DFT results

With r²SCAN, we obtain for Pb₂NbO₂(SeO₃)₂Cl [P2₁] a Fröhlich polaron constant α of conduction electrons of 6.81, a hole–LO-phonon Fröhlich coupling αh of 8.10 and a mean polar LO phonon energy of 43 meV. With HSE06+SOC, we obtain for CB electrons in MgAs₂O₆ [P3̄1m] a thermoelectric power at 600 K and a carrier density of 1e+18 cm⁻³ of -462 μV/K, a thermoelectric power at 600 K and a carrier density of 1e+19 cm⁻³ of -268 μV/K and a thermoelectric power at 600 K and a carrier density of 1e+20 cm⁻³ of -103 μV/K. Calculations on Zn3GaRhO6 [R3m] with r²SCAN (remark: without LO-TO splitting) yield a highest optical phonon frequency at Γ of 642 cm^-1. With r²SCAN, we obtain for NiGaCr₄S₈ [F4̄3m] (300 K) a median mean free path of heat-carrying phonons of 120 nm, a median group velocity vg of the heat carriers of 3.3 km s⁻¹ and a median τ of heat-carrying phonons of 28 ps.